Computed values

Formula  Case  Theory  Remark  Result
bare TiN(100)  reaction Ru(EtCp)2 → C14H17Ru* + H* (by C-H scission, on the surface's metal atoms; Ru(EtCp)2 = bis(ethylcyclopentadienyl)ruthenium) at a full inhibitor layer of trimethoxy(propyl)silane (bound by Si(nPr)(OMe)3 → SiC5H13O2* + CH3O*; 1.7 per nm²), less one molecule per cell,, 1.78 nm² cell  rev-vdW-DF2//r2SCAN+rVV10  not checked against measurements; a higher saddle may lie on the way; from a constrained structure, not a true saddle; its electronic state is in doubt; other bonds change too  transition-state level, with the zero of energy at the separated reactants 0.41 eV; activation energy from the adsorbed state 1.24 eV; ΔETS, inhibited minus uninhibited surface, each at its best site -0.08 eV
clean molybdenum (110) surface  ordered monolayer of the carboxylic acid C12H24O2 (R-COOH → RCOO* + ½ H2, R = undecyl), 4.09 molecules per nm², 2 per cell  rev-vdW-DF2  a carboxylate has bent over, and binds through its carbon too  no. of gauche bonds in tails 0 per cell; mean count of surface attachment bonds 6 per molecule; mean bond length between adsorbate O and surface Mo 2.18 angstrom; mean bond length between adsorbate C and surface Mo 2.43 angstrom